Calculated properties

| compound | space group | case | lab value | method | remark | result |
|---|---|---|---|---|---|---|
| Sn₂GeC₃N₈ | Pm, no. 6 | - | - | LAK | doubtful | hole mass (harmonic mean over directions) 1.738 m_e |
| Sr₂MgWO₆(100) | I4/m, no. 87 | film thickness 8.3 Å | - | DFT-PBEsol | - | electron affinity 3.57 eV |
| Cd₂SeTe(112̄0) | P3m1, no. 156 | film thickness 4.5 Å | - | PBE0@PBE | - | theoretical band gap 3.63 eV |
| YIn₃N₄ | Pm3̄m, no. 221 | neutral V_Y defect, 32-atom cell, μi = μi(pure element) | - | DFT-PBEsol | - | defect formation energy 9.61 eV |
| GeSiO₄ | C222₁, no. 20 | Bi_Ge defect, 1 out of 4 | - | DFT-PBEsol | - | lattice constant a 7.081 Å; lattice constant b 7.247 Å; lattice constant c 7.356 Å; mean distance from the doped site to its 4 nearest neighbours 2.107 Å; change in volume per atom 7.516 % |
| θ-Al2O3 | C2/m | (100) surface, 5.8 Å film | Al2O3 (phase not stated): electron affinity 1.35 eV | PW91 | - | electron affinity 3.02 eV |
| Si₃C | R3m, no. 160 | Al_Si defect (next to 3 C), 1 out of 21 | - | GFN1-xTB (tight binding) | - | density of states within about 0.4 eV of the Fermi level 0.168 states/eV per atom |
| Be₂YN₂Br(112̄0) | P6̄m2, no. 187 | film thickness 6.3 Å | - | DFT-PBE | doubtful: the cells may differ in a second way, such as a distortion that only some of them made, so their differences needn't come from the stated change | surface energy -0.70 J/m2 |
| Fe₃Ni₂₀B₆ | Fm3̄m, no. 225 | Pt_Ni defect (3-fold site), 1 out of 20 | - | MACE-MPA-0 (machine-learned potential) | - | substitution energy 0.02 eV |
| TiNbInC | P-6m2 | (11-20) surface, 6.3 Å film | - | DFT-PBE | - | theoretical band gap 0.00 eV |
| Ta3VSe8 | C2/m | - | - | PBE+D3(BJ) | - | lattice constant a 12.76 Å; lattice constant b 3.407 Å; lattice constant c 11.75 Å; density 8.059 g/cm³; mean distance to the nearest neighbour 2.534 Å; β of the conventional cell 98.86 ° |
| Ge3Si | P63mc | (10-10) surface, 3.4 Å film, hydrogen-capped | - | DFT-PBEsol | - | ionization energy 4.87 eV |